{"compound": "SiO2 on Si0.75Ge0.25(110) strained to the silicon lattice", "system": "Si dangling bond (backed by three Si, a centre of the Pb family) with added Cl near the interface, 0.8 angstroms inside the Si0.75Ge0.25 from interface 2", "method": "DFT (r2SCAN)", "remark": "one site in one model; shallow levels aren't counted; a lower structure may be missing", "stable charge across the gap of Si0.75Ge0.25 [e]": 0.00}